DFT results

* bare Mo(110), reaction [C4H11O3Si]H* + MoCl5 → [C4H11O3Si]MoCl4* + HCl at a full inhibitor layer of butyltrihydroxysilane (bound by Si(nBu)(OH)3 → SiC4H11O3* + ½ H2; 5.2 per nm²), 1.54 nm² cell, gas at 10 Pa: transition-state theory on r²SCAN+rVV10 (remark: not checked against measurements; a product has no bond to the surface, and might desorb; an unconfirmed saddle; each molecule is taken to wait as the bound ion; the adsorbed precursor is ionized, so this holds only at about one per cell; the reference layer relaxed to a lower form; with estimated vibrations) log10 of the net rate per site in s⁻¹, ignoring competing reactions (250 °C) -2.1, log10 of the net rate per site in s⁻¹, ignoring competing reactions (400 °C) 0.0, log10 of the net rate per site in s⁻¹, ignoring competing reactions (550 °C) -0.1
* CoSi<sub>2</sub>(111) terminating in a Si-Co-Si sandwich layer, without adsorbates, reaction MoCl5 → MoCl4* + Cl*, 1.10 nm² cell: r²SCAN+rVV10 Mo-Cl distance at the transition state (a bond that the reaction breaks) 3.31 Å, lower bound on the transition state's imaginary frequency 37 cm-1, zero-point correction to the transition-state energy (relative to the separated reactants) 0.04 eV
* clean W(110) surface, MoOF4 adsorbed on a full inhibitor layer of aniline (bound by aniline → C6H6N* + ½ H2; 2.7 per nm²), 1.48 nm² cell: transition-state theory on r²SCAN+rVV10 (remark: not checked against measurements; the inhibitors move aside, over an unknown barrier; with estimated vibrations) log10 of the prefactor of molecular desorption in s⁻¹ (400 °C) 18.5
* clean Ru(0001) surface, reaction [C8H17S]* + RuO4 → [C8H17S]ORuO3* at a full inhibitor layer of 1-octanethiol (bound by OctSH → C8H17S* + ½ H2; 5.7 per nm²), 1.57 nm² cell: r²SCAN+rVV10 (remark: not checked against measurements; the top may be a constrained point on the way into the layer) transition-state energy (relative to the separated reactants) 0.09 eV
* non-crystalline SiO<sub>2</sub> with 4.1 surface OH groups per square nanometer, reaction C6H6O3P* + H* → PhPO3H2 at a full inhibitor layer of phenylphosphonic acid (bound by PhPO3H2 + OH* → PC6H6O3* + H2O; 3.4 per nm²), 1.45 nm² cell: optB88-vdW//r²SCAN+rVV10 (remark: r2SCAN+rVV10 missed its lab check on layers' densities and losses; one patch of a glass that a learned potential made; the saddle may be that of another motion; the slab has a lower form) activation barrier 2.26 eV
* bare Cu(111), reaction AlCl3 → AlCl2* + Cl* at a full inhibitor layer of aniline (bound by aniline → C6H6N* + ½ H2; 5.4 per nm²), 1.48 nm² cell: optB88-vdW//r²SCAN+rVV10 (remark: not checked against measurements; includes a rearrangement of the surface) reaction energy (from the separated reactants to the adsorbed products) -0.58 eV
* non-crystalline HfO<sub>2</sub> with 6.7 surface OH groups per square nanometer, reaction O-H* + HfCp(OMe)3 → O-Hf(C5H5)(OMe)2* + MeOH (HfCp(OMe)3 = (cyclopentadienyl)trimethoxohafnium) at a full inhibitor layer of bis(dimethylamino)dimethylsilane (bound by SiMe2(NMe2)2 + H* → SiC4H12N* + C2H7N; 1.7 per nm²), 1.19 nm² cell, gas at 10 Pa: transition-state theory on HSE06-D3(BJ)//r²SCAN+rVV10 (remark: not checked against measurements; from a constrained structure, not a true saddle; includes a rearrangement of the surface; one patch of a glass that a learned potential made; the top may be a constrained point on the way into the layer; with estimated vibrations) log10 of the net rate per site in s⁻¹, ignoring competing reactions (150 °C) -5.6, log10 of the net rate per site in s⁻¹, ignoring competing reactions (250 °C) -5.7, log10 of the net rate per site in s⁻¹, ignoring competing reactions (350 °C) -5.8
* bare cubic TaN(100), distorted, reaction HfCl4 → HfCl3* + Cl* at a full inhibitor layer of bis(dimethylamino)dimethylsilane (bound by SiMe2(NMe2)2 → SiC4H12N* + C2H6N*; 1.3 per nm²), 1.54 nm² cell, gas at 10 Pa: transition-state theory on optB88-vdW//r²SCAN+rVV10 (remark: not checked against measurements; its electronic state is in doubt; the ideal slab's distortion is peculiar to this cell; the product can fall back, so it assumes a further step that takes 1 s; with estimated vibrations) log10 of the net rate per site in s⁻¹, ignoring competing reactions (150 °C) -5.0, log10 of the net rate per site in s⁻¹, ignoring competing reactions (250 °C) -4.5, log10 of the net rate per site in s⁻¹, ignoring competing reactions (350 °C) -5.9
* clean TiN(100), reaction TiBr4 → TiBr3* + Br* at a full inhibitor layer of butanethiol (bound by BuSH → C4H9S* + ½ H2; 5.6 per nm²), less one molecule per cell,, 1.78 nm² cell: r²SCAN+rVV10 (remark: not checked against measurements; an unconfirmed saddle; the inhibitors move aside, over an unknown barrier; the reference layer relaxed to a lower form) transition-state energy (relative to the separated reactants) 0.40 eV, activation barrier (from the adsorbed state) 0.89 eV, shift of the transition-state energy by the inhibitor (inhibited less uninhibited surface, each at its best site) 3.77 eV
* Si(100)-2×1 fully covered by H–Si–Si–NH<sub>2</sub> dimers with the same orientation along the row, MoCl5 adsorbed, 1.18 nm² cell: transition-state theory on rev-vdW-DF2//r²SCAN+rVV10 (remark: not checked against measurements; includes a rearrangement of the surface; the adsorbed molecule has a nearly broken bond) Arrhenius activation energy of molecular desorption (250 °C) 1.53 eV, log10 of the rate constant of molecular desorption in s⁻¹ (150 °C) -0.5, log10 of the rate constant of molecular desorption in s⁻¹ (250 °C) 3.1, log10 of the rate constant of molecular desorption in s⁻¹ (350 °C) 5.4, log10 of the rate constant of molecular desorption in s⁻¹ (450 °C) 7.1
* Mo native oxide, modeled as a-MoO<sub>3</sub> with 4.1 OH/nm², reaction Hf(MeCp)2Me2 → Hf(MeCp)2Me* + Me* (Hf(MeCp)2Me2 = dimethylbis(methylcyclopentadienyl)hafnium), 1.46 nm² cell, gas at 10 Pa: transition-state theory on optB88-vdW//r²SCAN+rVV10 (remark: r2SCAN+rVV10 missed its lab check on sticking probabilities; an upper limit; from a constrained structure, not a true saddle; one patch of a glass that a learned potential made; with estimated vibrations) log10 of the rate constant of the reaction from the adsorbed state in s⁻¹ (250 °C) 3.4
* bare (100)-oriented TiN relative to amorphous Si<sub>3</sub>N<sub>4</sub> with surface group densities of 4.3 nm⁻² for NH<sub>2</sub> and 4.3 nm⁻² for NH, initial uptake of dicarbonyl(cyclopentadienyl)(ethyl)ruthenium with no inhibitor, precursor at 10 Pa: transition-state theory on r²SCAN+rVV10 (no better than guessing on published processes) (remark: this method missed its lab check on sticking probabilities; first steps on ideal surfaces, not a film's selectivity; one patch of a glass that a learned potential made; the limits are for a further step that takes 1 s or no time; the slab has a lower form; this approach missed its lab check on selectivity; uptake on TiN(100) may be too high) lower limit of log10 of the uptake rate on TiN(100) over that on Si3N4 (250 °C) 10.4, lower limit of log10 of the uptake rate on TiN(100) over that on Si3N4 (350 °C) 8.4, upper limit of log10 of the uptake rate on TiN(100) over that on Si3N4 (250 °C) 11.8, upper limit of log10 of the uptake rate on TiN(100) over that on Si3N4 (350 °C) 12.1
* 4H-SiC(0001), with one H on each top Si atom, reaction Si-H* + Hf(NEtMe)4 → Si-Hf(NEtMe)3* + HNEtMe (Hf(NEtMe)4 = tetrakis(ethylmethylamido)hafnium), 1.56 nm² cell: r²SCAN+rVV10 (remark: this method missed its lab check on barriers; a lower path may exist; on the hexagonally stacked one of this polytype's two terraces; the saddle may be that of another motion) activation barrier (from the adsorbed state) 1.67 eV, transition-state energy (relative to the separated reactants) 1.02 eV
* Si<sub>0.5</sub>Ge<sub>0.5</sub>(100)-2×1 surface with one hydrogen atom bonded to each end of every dimer, RuO4 adsorbed, 1.22 nm² cell: transition-state theory on HSE06-D3(BJ)//r²SCAN+rVV10 (remark: not checked against measurements; a lower, reacted state exists; one random arrangement of the alloy) Arrhenius activation energy of molecular desorption (250 °C) 0.29 eV, log10 of the rate constant of molecular desorption in s⁻¹ (150 °C) 11.6, log10 of the rate constant of molecular desorption in s⁻¹ (250 °C) 12.3, log10 of the rate constant of molecular desorption in s⁻¹ (350 °C) 12.7, log10 of the rate constant of molecular desorption in s⁻¹ (450 °C) 13.0
* amorphous Si3N4 with 4.3 NH2 and 4.3 NH per nm², reaction C2H2N3* + H2O → triazole + OH* at a full inhibitor layer of 1,2,4-triazole (bound by triazole + NH2* → C2H2N3* + NH3; 3.4 per nm²), 1.16 nm² cell, gas at 10 Pa: transition-state theory on optB88-vdW//r²SCAN+rVV10 (remark: r2SCAN+rVV10 missed its lab check on layers' densities and losses; its edge-sharing tetrahedra may be unusually reactive; one patch of a glass that a learned potential made; the slab has a lower form) Arrhenius activation energy of desorption of the gaseous product (250 °C) 1.01 eV, log10 of the rate constant of desorption of the gaseous product in s⁻¹ (250 °C) 7.0
* non-crystalline Al<sub>2</sub>O<sub>3</sub> with 7.2 surface OH groups per square nanometer, reaction O-H* + MoCl5 → O-MoCl4* + HCl at a full inhibitor layer of phenylphosphonic acid (bound by PhPO3H2 + OH* → PC6H6O3* + H2O; 3.6 per nm²), 1.11 nm² cell, gas at 10 Pa: transition-state theory on rev-vdW-DF2//r²SCAN+rVV10 (remark: not checked against measurements; a higher saddle may lie on the way; one patch of a glass that a learned potential made; other bonds change too; the slab has a lower form; with estimated vibrations) log10 of the net rate per site in s⁻¹, ignoring competing reactions (250 °C) -32.1, log10 of the net rate per site in s⁻¹, ignoring competing reactions (400 °C) -25.5, log10 of the net rate per site in s⁻¹, ignoring competing reactions (550 °C) -21.2
* clean WC(0001) (W-terminated), (cyclopentadienyl)tris(dimethylamido)hafnium adsorbed, 0.88 nm² cell: optB88-vdW//r²SCAN+rVV10 (remark: not checked against measurements) molecular adsorption energy (negative if bound) -3.13 eV
* a-TiO<sub>2</sub> at 4.1 OH nm⁻² with surface-bound O-Ru(EtCp)* from the Ru(EtCp)(pyrrolyl) + O-H* ligand-exchange step with pyrrole elimination, H2 adsorbed, 1.46 nm² cell, gas at 10 Pa: transition-state theory on rev-vdW-DF2//r²SCAN+rVV10 (remark: not checked against measurements; one patch of a glass that a learned potential made) log10 of the equilibrium fractional coverage by the intact molecule, ignoring reactions (250 °C) -9.3
* clean Pt(111) surface, reaction Hf(NMe2)4 → C8H23HfN4* + H* (by C-H scission; Hf(NMe2)4 = tetrakis(dimethylamido)hafnium) at a full inhibitor layer of butanal (bound by butanal → C4H7O* + ½ H2; 5.4 per nm²), less one molecule per cell,, 1.67 nm² cell: rev-vdW-DF2//r²SCAN+rVV10 (remark: not checked against measurements; the reference layer relaxed to a lower form) transition-state energy (relative to the separated reactants) 0.47 eV, activation barrier (from the adsorbed state) 1.01 eV, shift of the transition-state energy by the inhibitor (inhibited less uninhibited surface, each at its best site) 3.24 eV
* clean TiC(100), bis(ethylcyclopentadienyl)ruthenium adsorbed, 1.21 nm² cell: RPBE//r²SCAN+rVV10 (remark: not checked against measurements) molecular adsorption energy (negative if bound) 0.51 eV
* disordered RuO<sub>2</sub> on Ru(0001) with an OH density of 3.8 nm⁻² (ruthenium native-oxide model), reaction O-H* + HfCpCl3 → O-HfCl3* + CpH (HfCpCl3 = trichloro(cyclopentadienyl)hafnium), 1.57 nm² cell: r²SCAN+rVV10 (remark: a structure isn't fully relaxed; one patch of a glass that a learned potential made) Bader charge of the reacting H atom at the transition state 0.41 e, Bader charge of the reacting Hf atom at the transition state 2.50 e
* Cu2O(100) with 5.6 bridging OH per nm² (a model of copper's native oxide), tetrakis(dimethylamido)hafnium adsorbed on a full inhibitor layer of acetylacetone (enol) (bound by Hacac + OH* → C5H7O2* + H2O; 2.8 per nm²), less one molecule per cell,, 1.43 nm² cell: rev-vdW-DF2//r²SCAN+rVV10 (remark: not checked against measurements) molecular adsorption energy (negative if bound) -0.89 eV
* bare Pnma-NiSi(010) (b < a, c), reaction MoO2Cl2 → MoO2Cl* + Cl*, 1.13 nm² cell: optB88-vdW//r²SCAN+rVV10 (remark: r2SCAN+rVV10 missed its lab check on barriers; a higher saddle may lie on the way; a structure isn't fully relaxed; includes a rearrangement of the surface; its electronic state is in doubt; the adsorbed molecule has a nearly broken bond; the path was followed in a higher electronic state; the saddle may be that of another motion; the slab has a lower form) activation barrier (from the adsorbed state) 1.16 eV
* clean Co(0001) surface, reaction Ru(tmm)(CO)3 → C7H5O3Ru* + H* (by C-H scission; Ru(tmm)(CO)3 = tricarbonyl(trimethylenemethane)ruthenium) at a full inhibitor layer of butanal (bound by butanal → C4H7O* + ½ H2; 6.1 per nm²), less one molecule per cell,, 1.47 nm² cell, gas at 10 Pa: transition-state theory on r²SCAN+rVV10 (remark: not checked against measurements; an unconfirmed saddle; assumes that the H is carried off; the inhibitors move aside, over an unknown barrier; the reference layer relaxed to a lower form; the top may be a constrained point on the way into the layer; with estimated vibrations) log10 of the net rate per site in s⁻¹, ignoring competing reactions (150 °C) -16.0, log10 of the net rate per site in s⁻¹, ignoring competing reactions (250 °C) -13.2, log10 of the net rate per site in s⁻¹, ignoring competing reactions (350 °C) -11.3